Calculated properties

CdBr + Br⁻ channel of DEA to gaseous CdBr2 by r2SCAN-D4//ωB97X-D3(BJ) (remark: not checked against measurements) -> thermochemical threshold at 0 K 0.08 eV
tmeda adsorbed on Si-terminated CoSi2(111), tmeda: tetramethylethylenediamine by detailed balance with unit sticking on rev-vdW-DF2 (remark: this method missed its lab check on binding energies) -> base-10 logarithm of the desorption rate constant in s⁻¹ at 200 °C 2.9, base-10 logarithm of the desorption rate constant in s⁻¹ at 300 °C 5.7, base-10 logarithm of the desorption rate constant in s⁻¹ at 400 °C 7.6
surface reaction MoF(ads) + H(ads) → Mo(ads) + HF(ads) on Mo(110) by r2SCAN+rVV10//rev-vdW-DF2 (remark: this method puts whole depositions too far uphill) -> reaction energy at infinite separation of the adsorbed species 2.00 eV
one Cu adatom on Cu(100) with substitutional Ir at x = 0.25 in the first atomic layer by RPBE (remark: not checked against measurements; the adatom is partly embedded, or the surface buckles under it; probably depends on the cell's size; the added element's arrangement is assumed) -> exchange diffusion barrier with a surface atom 0.559 eV